| Compound | Case | Theory | Remark | A_iso(⁶⁷Zn) [MHz] | Principal value of A(⁶⁷Zn) with the smallest magnitude [MHz] | Intermediate-magnitude principal value of the ⁶⁷Zn hyperfine tensor [MHz] | Principal ⁶⁷Zn HFCC (largest in magnitude) [MHz] |
|---|---|---|---|---|---|---|---|
| low-density non-crystalline InGaZnO4 (mass density 5.24 g/cm³) | Zn atom (neighbours O at 1.94 and 2.00 Å; H at 1.55 Å; nearest metal In at 2.93 Å; 1.55 Å from the defect) at an O vacancy holding one H (charge 0; as H on metal; the missing O was bonded to 1 In, 1 Ga and 1 Zn; nearest metals Zn at 2.1 Å, Ga at 2.2 Å, In at 2.3 Å, Zn at 2.8 Å and In at 3.0 Å) | LAK on r²SCAN geometries | not checked against measurements; a learned potential made the glass; the isotropic part lacks core polarization; this form is never the stable one in HSE06 | -17.0 | -13.3 | -18.0 | -19.8 |
| amorphous Ga-Zn oxide (Ga:Zn = 1:5) | Zn atom (neighbours O at 1.89, 1.97 and 2.01 Å; nearest metal Zn at 2.58 Å; 2.1 Å from the defect) at an O vacancy (charge +1; the missing O was bonded to 4 Zn; nearest metals Zn at 1.6 Å, Zn at 2.1 Å, Zn at 2.7 Å, Zn at 2.7 Å and Ga at 3.2 Å) | r2SCAN meta-GGA | not checked against measurements; a learned potential made the glass; the isotropic part lacks core polarization; this form is never the stable one in HSE06 | 240 | 227 | 229 | 262 |